[a mean-field microkinetic model on r2SCAN+rVV10//rev-vdW-DF2 (worse than guessing on published processes)] deposition of iridium on Ir(111) by thermal ALD cycles of Ir(CF3COCHCOCF3)(CO)2/O2/H2, doses: 10 Pa for 2 s then 100 Pa for 10 s then 100 Pa for 10 s, with 5 s purges, hfac: hexafluoroacetylacetonate (remark: this model missed its lab check; the model has no sink for the precursor's carbon, so any that stays limits growth; no growth of Ir; that may be false, as this functional puts deposition too far uphill): net Ir loading per cycle at T = 100 °C = 0.00 atoms/nm²